DFT results

With r2SCAN on r2SCAN+rVV10 geometries, we obtain for a Ru atom (bonded to 10 C, and to Zn of the surface) of intact adsorbed Ru(EtCp)2 on pristine surface of amorphous InGaZnO4 (0.86 nm⁻² coverage) (remark: one small patch, and a learned potential made the glass; a bond of the surface opens) a ground-state q_Bader(Ru) of 0.55 e, a Bader atomic charge q(Ru) in the core-hole final state, hole charge counted of 0.31 e and a ΔN_Bader of the adsorbate (core-hole state minus ground state, overestimates charge transfer) of 0.20. With r²SCAN, we obtain for an O atom (bonded to 1 Ga and 2 Zn; 3.02 Å from the defect) at interstitial H (charge +1; as a hydroxyl; nearest metals Zn at 2.3 Å, Ga at 2.4 Å, Zn at 2.6 Å, Zn at 2.8 Å and Ga at 3.1 Å) in amorphous Ga-Zn mixed oxide with a molar Ga-to-Zn ratio of 2:1 (remark: not checked against measurements; a learned potential made the glass; without the cell's charged background, about 0.2 eV higher per unit of positive charge; with the core hole its sign may differ) an initial-state chemical shift of the O 1s binding energy from its mean in the defect-free film of -0.09 eV and an initial-state O 1s core-level binding energy shift relative to the same atom in the defect-free structure of 0.09 eV. Calculations on the gas-phase reaction VCl3(SH) → VCl3 + SH with CCSD(T)//PBE0-D3(BJ) (remark: not checked against measurements; the program warned about an electronic state) yield an enthalpy of bond dissociation at 298 K of 245.1 kJ mol⁻¹. With PBEsol + a Boltzmann size-effect model, we obtain for hcp titanium ((0001)-oriented single crystal, current in the (0001) plane at 90° to [11-20], completely diffuse boundary scattering at the surfaces) (remark: the lattice has imaginary phonons at 295 K in one or more functionals) a film resistivity ρ at t = 5 nm, T = 295 K of 61.8 μΩ cm, a film resistivity ρ at t = 10 nm, T = 295 K of 55.0 μΩ cm and a film resistivity ρ at t = 20 nm, T = 295 K of 51.8 μΩ cm.